Task: estimate the RPBE result for the (001) face of tantalum silicide TaSi2 in #139 (4.1 Å film).
Answer: surface formation energy 1.8 J/m²

Task: estimate the r²SCAN result for the (010) face of intermetallic NiAl3 in #12 (8.3 Å film) (remark: doubtful: it includes the strain energy of another functional's geometry).
Answer: surface formation energy 1.2 J/m²

Q: What does vdW-DF-cx give for the (001) face of tantalum niobium germanide Ta2NbGe6 in #21 (13.5 Å film) (remark: doubtful: it includes the strain energy of another functional's geometry)?
A: The surface formation energy is 2.1 J/m².

Task: estimate the LDA result for the (11-20) face of wurtzite CdS in #186 (10.5 Å film).
Answer: surface formation energy 0.5 J/m²

Q: What does r²SCAN give for the (001) face of Ta3Ge5Si in #5 (20.3 Å film) (remark: doubtful: it includes the strain energy of another functional's geometry)?
A: The surface formation energy is 1.8 J/m².

Task: estimate the PET-OMat-S+D3(BJ) (machine-learned potential) result for the (010) face of Te2As2S in #12 (7.7 Å film).
Answer: surface formation energy 0.5 J/m²

Task: estimate the SevenNet-l3i5+D3(BJ) (machine-learned potential) result for the (100) face of Zn5S2Se2Te in #119 (6.1 Å film).
Answer: surface formation energy 0.6 J/m²

Task: estimate the MACE-MPA-0 (machine-learned potential) result for the (100) surface of TiVO4 in P-421m (9.1 Å film).
Answer: surface formation energy 0.6 J/m²

Q: What does optB88-vdW give for the (111) face of Nb in #229 (9.4 Å film) (remark: doubtful: it includes the strain energy of another functional's geometry)?
A: The surface formation energy is 2.6 J/m².
In the lab, Nb (Im-3m) shows a mean surface energy of 2.1 J/m² (high temperature, printed temperature unit doubtful).

Task: estimate the PBEsol result for the (010) face of Zn2NCl in #33 (10.9 Å film).
Answer: surface formation energy 0.8 J/m²

Task: estimate the PW91 result for the (110) surface of Li2PdIn in F-43m (6.7 Å film) (remark: doubtful: it includes the strain energy of another functional's geometry).
Answer: surface formation energy 0.9 J/m²

Task: estimate the PET-MAD-S 1.6 (machine-learned potential) result for the (11-20) face of GaInNAs in #160 (3.7 Å film).
Answer: surface formation energy 0.6 J/m²